DFT results

Compound  Space group  System  Theory  Remark  Highest optical phonon frequency at Γ [cm^-1]
wolframite-type ScTaO4  P2/c  +2% uniaxial strain along [100], other dimensions held  r2SCAN+D3(BJ)  without LO-TO splitting  817
SrVO<sub>2</sub>  R-3m, no. 166  -  DFT (PBEsol)  not the ground state; without LO-TO splitting  437
AgZn<sub>3</sub>InTe<sub>5</sub>  P1, no. 1  -  MACE-MPA-0 (machine-learned potential)  without LO-TO splitting  181
CsK<sub>4</sub>CuO<sub>2</sub>Se  P4/mmm, no. 123  -  DFT (PBEsol)  without LO-TO splitting  630
Co<sub>2</sub>NbSi<sub>2</sub>  I4/mmm, no. 139  -  DFT (r2SCAN)  without LO-TO splitting  560
BaOsO<sub>3</sub>  Pm-3m, no. 221  at 16 GPa  DFT (r2SCAN)  without LO-TO splitting  675
SnGe6Si  I-4  -  DFT (PBEsol)  without LO-TO splitting  363
Nb4Rh4Ga2BiSb  I-4  on the lattice of Nb4Co4Ga2BiSb  MACE-MPA-0 (machine-learned potential)  without LO-TO splitting  316
Ga2Al2NP3  C2  -  GFN1-xTB (tight binding)  without LO-TO splitting  441
LaPdHgGa2  I-4m2  -  SevenNet-l3i5 (machine-learned potential)  without LO-TO splitting  213
Zr<sub>2</sub>AuAg  Pmmm, no. 47  -  PET-OMat-S (machine-learned potential)  doubtful: it relaxed to a cell whose proportions differ from the given one's by over 8%; without LO-TO splitting  192
Li<sub>2</sub>BaCdSb<sub>2</sub>  C2/m, no. 12  -  hybrid DFT (HSE06)  without LO-TO splitting  336
TaAu  P4/nmm, no. 129  -1.2% strain applied along the [100] axis  EAM (force field)  without LO-TO splitting  134
Ir<sub>2</sub>InGa  P4/mmm, no. 123  -  hybrid DFT (HSE06)  without LO-TO splitting  235
BaPt<sub>2</sub>Sn<sub>2</sub>  I4/mmm, no. 139  -  SevenNet-l3i5 (machine-learned potential)  without LO-TO splitting  166
YZnPO  P4/nmm, no. 129  -  DFT (PBEsol)  without LO-TO splitting  524
Li3PS4  I-42m  on the lattice of Li3PSe4  DFT (LDA)  without LO-TO splitting  505
CsZnSb  P63/mmc  -  DFT (PBEsol)  without LO-TO splitting  200
CaMgAsCl  R-3m, no. 166  at 1.5 GPa  HSE06+D3  without LO-TO splitting  311
AlGaNP  P1, no. 1  +0.75% strain applied along the [100] axis  DFT (PBEsol)  without LO-TO splitting  658
MnCoNi<sub>4</sub>  Pmm2, no. 25  -  PET-OMat-S (machine-learned potential)  without LO-TO splitting  270
BeHg<sub>2</sub>ZnTe<sub>4</sub>  R3m, no. 160  +2.4% biaxial strain in (10-10), no Poisson relaxation  DFT (r2SCAN)  without LO-TO splitting  434
YLaAl<sub>4</sub>  F-43m, no. 216  fixed YScAl<sub>4</sub> cell  DFT (r2SCAN)  without LO-TO splitting  427
Ga<sub>3</sub>AlPAs<sub>3</sub>  Amm2, no. 38  -0.75% (001) biaxial strain  GFN1-xTB (tight binding)  without LO-TO splitting  334